Calculated properties

According to r2SCAN, Ba2PuO5 (C2/c, monoclinic) has an electron DOS effective mass of 11 mₑ, a NC (300 K) of 8.7e+20 cm^-3, a separation between the lowest conduction band and the next one of the same spin of 0.13 eV, an effective mass of holes of 9.3 mₑ, a density of states effective mass of holes of 8.6 mₑ and a hole effective density of states (Nv) at room temperature of 6.3e+20 cm^-3. According to r²SCAN+rVV10, CsAgI2 (I4/mcm, tetragonal) has an electron DOS effective mass of 0.34 mₑ, a NC (300 K) of 5e+18 cm^-3, an energy difference between the first and second conduction bands of 0.99 eV, an effective mass of holes of 2.0 mₑ, a density of states effective mass of holes of 3.0 mₑ and a hole effective density of states (Nv) at room temperature of 1.3e+20 cm^-3. According to r2SCAN, beta-cristobalite silica (Fd-3m, cubic) has an electron DOS effective mass of 0.61 mₑ, a NC (300 K) of 1.2e+19 cm^-3, an energy difference between the first and second conduction bands of 3.54 eV, an effective mass of holes of 1.8 mₑ, a density of states effective mass of holes of 11 mₑ and a hole effective density of states (Nv) at room temperature of 9.2e+20 cm^-3. At the r²SCAN+rVV10 level, C15H13ClN2O2S (P-1, triclinic) shows an electron DOS effective mass of 5.2 mₑ, a NC (300 K) of 3e+20 cm^-3, an energy difference between the first and second conduction bands of 0.15 eV, an effective mass of holes of 5.0 mₑ, a density of states effective mass of holes of 5.9 mₑ and a hole effective density of states (Nv) at room temperature of 3.6e+20 cm^-3. According to r2SCAN, CsBe2(BO3)F2 (CBBF) (R32, rhombohedral) has an electron DOS effective mass of 0.51 mₑ, a NC (300 K) of 9.3e+18 cm^-3, an energy difference between the first and second conduction bands of 1.76 eV, an effective mass of holes of 3.7 mₑ, a density of states effective mass of holes of 7.0 mₑ and a hole effective density of states (Nv) at room temperature of 4.6e+20 cm^-3. According to r²SCAN+rVV10, K2CeYS4 (P2/m, monoclinic) has an electron DOS effective mass of 0.71 mₑ, a NC (300 K) of 1.5e+19 cm^-3, a separation between the lowest conduction band and the next one of the same spin of 0.02 eV, a spin splitting between the conduction band edges of 0.08 eV, an effective mass of holes of 46 mₑ and a density of states effective mass of holes of 15 mₑ. According to r2SCAN, Ca2Cu(PO4)2 (P-1, triclinic) has an electron DOS effective mass of 11 mₑ, a NC (300 K) of 9.3e+20 cm^-3, a separation between the lowest conduction band and the next one of the same spin of 3.61 eV, a spin splitting between the conduction band edges of 2.95 eV, an effective mass of holes of 11 mₑ and a density of states effective mass of holes of 8.2 mₑ. According to r2SCAN, BaPuTiO6 (P-31c, trigonal) has an electron DOS effective mass of 10 mₑ, a NC (300 K) of 8.4e+20 cm^-3, a separation between the lowest conduction band and the next one of the same spin of 0.00 eV, a spin splitting between the conduction band edges of 0.66 eV, an effective mass of holes of 4.5 mₑ and a density of states effective mass of holes of 2.4 mₑ. According to r2SCAN, Gd2Si2O7 (P41212) has an electron DOS effective mass of 28 mₑ, a NC (300 K) of 3.7e+21 cm^-3, a separation between the lowest conduction band and the next one of the same spin of 0.00 eV, an effective mass of holes of 3.8 mₑ, a density of states effective mass of holes of 7.7 mₑ and a hole effective density of states (Nv) at room temperature of 5.4e+20 cm^-3. According to r2SCAN, Li4P2O8·4H2O (P21/c) has an electron DOS effective mass of 5.8 mₑ, a NC (300 K) of 3.5e+20 cm^-3, an energy difference between the first and second conduction bands of 0.00 eV, an effective mass of holes of 30 mₑ, a density of states effective mass of holes of 20 mₑ and a hole effective density of states (Nv) at room temperature of 2.3e+21 cm^-3. At the r²SCAN+U level, ZnV2O4 (P1) shows an electron DOS effective mass of 7.8 mₑ, a NC (300 K) of 5.5e+20 cm^-3, a separation between the lowest conduction band and the next one of the same spin of 0.04 eV, an effective mass of holes of 22 mₑ, a density of states effective mass of holes of 9.1 mₑ and a hole effective density of states (Nv) at room temperature of 6.9e+20 cm^-3. According to r2SCAN, MgSeO4 (magnesium selenate) (Cmcm, orthorhombic) has an electron DOS effective mass of 0.53 mₑ, a NC (300 K) of 9.6e+18 cm^-3, an energy difference between the first and second conduction bands of 1.23 eV, an effective mass of holes of 2.4 mₑ, a density of states effective mass of holes of 3.2 mₑ and a hole effective density of states (Nv) at room temperature of 1.4e+20 cm^-3. At the r²SCAN+rVV10 level, C2H2KN9 (P21/c, monoclinic) shows an electron DOS effective mass of 21 mₑ, a NC (300 K) of 2.4e+21 cm^-3, an energy difference between the first and second conduction bands of 0.00 eV, an effective mass of holes of 4.7 mₑ, a density of states effective mass of holes of 7.1 mₑ and a hole effective density of states (Nv) at room temperature of 4.7e+20 cm^-3. According to r²SCAN+rVV10, La3ScSe6 (Pnnm, orthorhombic) has an electron DOS effective mass of 0.50 mₑ, a NC (300 K) of 8.9e+18 cm^-3, an energy difference between the first and second conduction bands of 0.20 eV, an effective mass of holes of 0.50 mₑ, a density of states effective mass of holes of 0.59 mₑ and a hole effective density of states (Nv) at room temperature of 1.1e+19 cm^-3. At the r²SCAN+rVV10 level, Pb2DyUS6 (R3, rhombohedral) shows an electron DOS effective mass of 7.1 mₑ, a NC (300 K) of 4.8e+20 cm^-3, a separation between the lowest conduction band and the next one of the same spin of 0.03 eV, a density of states effective mass of holes of 17 mₑ, a hole effective density of states (Nv) at room temperature of 1.8e+21 cm^-3 and a VB1–VB2 splitting in the spin channel of the VBM of 0.13 eV. At the r2SCAN level, Ra2PtPuO6 (Fm-3m, cubic) shows an electron DOS effective mass of 16 mₑ, a NC (300 K) of 1.6e+21 cm^-3, a separation between the lowest conduction band and the next one of the same spin of 0.19 eV, an effective mass of holes of 8.3 mₑ, a density of states effective mass of holes of 14 mₑ and a hole effective density of states (Nv) at room temperature of 1.3e+21 cm^-3. According to r2SCAN, Ru2HfSi (Fm-3m, cubic) has an electron DOS effective mass of 3.4 mₑ, a NC (300 K) of 1.6e+20 cm^-3, an energy difference between the first and second conduction bands of 0.00 eV, an effective mass of holes of 0.15 mₑ, a density of states effective mass of holes of 0.38 mₑ and a hole effective density of states (Nv) at room temperature of 5.9e+18 cm^-3. At the r²SCAN+rVV10 level, C9H6O2 (P-1, triclinic) shows an electron DOS effective mass of 4.5 mₑ, a NC (300 K) of 2.4e+20 cm^-3, an energy difference between the first and second conduction bands of 0.03 eV, an effective mass of holes of 3.7 mₑ, a density of states effective mass of holes of 4.2 mₑ and a hole effective density of states (Nv) at room temperature of 2.1e+20 cm^-3. According to r²SCAN+rVV10, ordered Rb0.5K1.5InBr3 (C2/m, monoclinic) has an electron DOS effective mass of 0.65 mₑ, a NC (300 K) of 1.3e+19 cm^-3, an energy difference between the first and second conduction bands of 0.12 eV, an effective mass of holes of 5.3 mₑ, a density of states effective mass of holes of 7.5 mₑ and a hole effective density of states (Nv) at room temperature of 5.2e+20 cm^-3. At the r²SCAN+U level, SrCoF5 (C2/c, monoclinic) shows an electron DOS effective mass of 30 mₑ, a NC (300 K) of 4.1e+21 cm^-3, a separation between the lowest conduction band and the next one of the same spin of 0.08 eV, an effective mass of holes of 6.4 mₑ, a density of states effective mass of holes of 16 mₑ and a hole effective density of states (Nv) at room temperature of 1.5e+21 cm^-3. According to r²SCAN+rVV10, LiAg2Br2Cl (Cmc21, orthorhombic) has an electron DOS effective mass of 0.34 mₑ, a NC (300 K) of 5.1e+18 cm^-3, an energy difference between the first and second conduction bands of 1.64 eV, an effective mass of holes of 1.9 mₑ, a density of states effective mass of holes of 2.4 mₑ and a hole effective density of states (Nv) at room temperature of 9.3e+19 cm^-3. According to r2SCAN, Rb4K2Be2O5 (C2/m, monoclinic) has an electron DOS effective mass of 0.42 mₑ, a NC (300 K) of 6.8e+18 cm^-3, an energy difference between the first and second conduction bands of 1.84 eV, an effective mass of holes of 12 mₑ, a density of states effective mass of holes of 8.9 mₑ and a hole effective density of states (Nv) at room temperature of 6.6e+20 cm^-3. According to r²SCAN+U, Ba2Nd2Fe4O11 (Cmmm, orthorhombic) has an electron DOS effective mass of 2.0 mₑ, a NC (300 K) of 7.1e+19 cm^-3, a separation between the lowest conduction band and the next one of the same spin of 0.18 eV, an effective mass of holes of 2.3 mₑ, a density of states effective mass of holes of 5.6 mₑ and a hole effective density of states (Nv) at room temperature of 3.4e+20 cm^-3. At the r2SCAN level, CsK2NbO4 (I-42m, tetragonal) shows an electron DOS effective mass of 0.58 mₑ, a NC (300 K) of 1.1e+19 cm^-3, an energy difference between the first and second conduction bands of 1.56 eV, an effective mass of holes of 11 mₑ, a density of states effective mass of holes of 16 mₑ and a hole effective density of states (Nv) at room temperature of 1.6e+21 cm^-3.